Si28B6P4O75 model of BPSG with three B and two P for every 14 Si, reaction Si-O + HCl → Si-Cl + H-O of one molecule with one Si-O bond, reactant state with the molecule at the site, one scissile bond of 1.62 Å picked for a low-energy TS, attacked Si centre bearing 4 O, departing O bearing 2 Si at 137° to the scissile bond
functional: r2SCAN+rVV10
remark: the glass is a bond-switching model
Si···O separation of the attacked centre and the leaving atom: 1.62 angstrom
distance from the molecule-derived Cl to the attacked Si site: 4.33 angstrom
interatomic distance between the reacting molecule's Cl and the migrating H: 1.33 angstrom
d(O_leaving–H_transferred): 4.06 angstrom

non-crystalline SiOₓ of composition x = 1.75 (Si40O70 cell), reaction Si-O + H2 → Si-H + H-O of one molecule with one Si-O bond, at one 1.65 Å bond picked for a low transition state, with the attacked Si bonded to 3 O and 1 Si, and the leaving O to 2 Si at an angle of 135° to the bond, with the molecule beside it, before it reacts
functional: r2SCAN+rVV10
remark: the glass is a bond-switching model
Si···O separation of the attacked centre and the leaving atom: 1.65 angstrom
Si–H attack distance (target atom to the attacking atom of the molecule): 3.57 angstrom
internuclear distance r between the attacking and transferred H atoms of the molecule: 0.75 angstrom
d(O_leaving–H_transferred): 2.74 angstrom

amorphous SiO2 of low density, reaction Si-O + NH3 → Si-NH2 + H-O of one molecule with one Si-O bond, at one 1.61 Å bond picked as typical, with the attacked Si bonded to 4 O, and the leaving O to 2 Si at an angle of 146° to the bond, at the transition state
functional: r2SCAN+rVV10
remark: the glass is a bond-switching model
Si···O separation of the attacked centre and the leaving atom: 2.18 angstrom
distance from the molecule-derived N to the attacked Si site: 1.80 angstrom
interatomic distance between the reacting molecule's N and the migrating H: 1.58 angstrom
d(O_leaving–H_transferred): 1.02 angstrom

vitreous Zn2SiO4, reaction Si-O + CH3OH → Si-OCH3 + H-O of one molecule with one Si-O bond, representative Si–O bond of 1.66 Å, attacked Si 4-coordinated by O, leaving O bonded to 2 Si and 1 Zn at 120° and 121° to the bond, reactant complex with the molecule alongside
functional: r2SCAN+rVV10
remark: a learned potential made the glass; other bonds change too
Si···O separation of the attacked centre and the leaving atom: 1.66 angstrom
distance from the molecule-derived O to the attacked Si site: 3.65 angstrom
interatomic distance between the reacting molecule's O and the migrating H: 0.98 angstrom
d(O_leaving–H_transferred): 3.57 angstrom